DFT results

Li2TiMoO6 (Pmm2) by CHGNet 0.3.0 (machine-learned potential) (remark: doubtful: it relaxed to a cell whose proportions differ from the given one's by over 8%) → bulk modulus 80 GPa